First-principles data

According to r2SCAN+rVV10, the zinc beryllium sulfide ZnBeS$_{2}$ [R3m] has an atomic volume of 17 Å^3/atom.

According to r2SCAN, SrZnSn intermetallic [P$\bar{6}$m2] has a net magnetic moment μ of 0.0 μB/atom.

At the r2SCAN+rVV10 level, Tl$_{2}$AgSbSe$_{4}$ [I$\bar{4}$2m] shows a crystallographic density D$_{x}$ of 7.18 g/cm^3, a decomposition energy ΔE$_{d}$ (compound minus competing phases) of 23 meV atom⁻¹ and an atomisation energy per atom of 2.98 eV atom⁻¹.

At the r2SCAN level, the (1 0 0) surface plane of ScOs intermetallic [Pm$\bar{3}$m] shows a surface formation energy of 2.2 J/m2.

According to RPBE against the same mixture, the potassium sodium antimonide KNa$_{2}$Sb [Fm$\bar{3}$m] (compare: mixture) has an E$_{RPBE}$(compound) − E$_{RPBE}$(competing-phase mixture) of 17 meV atom⁻¹.

At the GW (G₀W₀@HSE06) level, the cesium yttrium mercury selenide CsYHgSe$_{3}$ [Cmcm] (start: HSE06) shows a calculated E$_{g}$ of 3.0 eV. Measurements on it find a band gap of 2.54 eV (orthorhombic, single crystal, (001) face, measured on (001) crystal face).

According to HSE06+D3, the bismuth zinc titanium oxide Bi$_{2}$ZnTiO$_{6}$ [Pm] has a calculated E$_{g}$ of 2.6 eV.

According to r2SCAN+D4, PBr2Cl [P-1] has an atomic volume of 32 Å^3/atom.

At the r2SCAN level, the potassium silver oxide KAgO$_{2}$ [Cmcm] shows a formation enthalpy of -0.8 eV atom⁻¹.

According to PBE, the cesium neodymium zinc telluride CsNdZnTe$_{3}$ [Cmcm] has a crystallographic density D$_{x}$ of 5.10 g/cm^3 and a decomposition energy ΔE$_{d}$ (compound minus competing phases) of -12 meV atom⁻¹. Experiment gives it a density of 5.45 g/cm³ (orthorhombic, 153 K, calculated from X-ray cell).

At the HSE06 level, K₂PtCl₃F [Amm2] shows a calculated E$_{g}$ of 3.3 eV.

At the LAK level, half-Heusler LiMgP shows a net magnetic moment μ of 0.0 μB/atom.

According to r2SCAN, TcMn$_{6}$Ir$_{6}$ intermetallic [I4/mmm] has a maximum local magnetic moment of 3.61 μB, a net magnetization of 0.00 T, an unsigned degree of spin polarisation at E$_{F}$ of 0.0 % and an energetic preference for ferromagnetism over the lowest-lying alternative ordering of -364.9 meV per magnetic atom.

At the G₀W₀@HSE06 level, the cobalt aluminum hydride CoAlH$_{6}$ [R$\bar{3}$] (start: HSE06) shows a min. E$_{g}$^dir (G0W0, HSE06 start) of 3.29 eV and a G0W0 offset of the lowest direct gap above the band gap (HSE06 starting point) of 0.02 eV.

According to r2SCAN, BaGe2S5 [Fd-3m] has a net magnetic moment μ of 0.0 μB/atom.

At the r2SCAN level, the tantalum tungsten boride TaWB$_{4}$ [P6$_{3}$mc] shows a crystallographic density D$_{x}$ of 12.00 g/cm^3, an atomisation energy per atom of 7.31 eV atom⁻¹ and an electronic DOS g(E$_{F}$) of 0.24 per eV per atom.